Simulation summary

crystal & case & method & bond length between Fe and the ligand C atom [Å] & shortest Fe–Ow bond distance [Å] & max. iron–water bond length r(Fe–Ow) [Å] \\
\hline
aqueous [Fe(CN)(H2O)5]⁺ & octahedral, quintet, ligand bound by 1 C; ligand, in any protonation state: cyanide & B3LYP-D4/C-PCM with no outer waters & 2.118 & 2.175 & 2.204 \\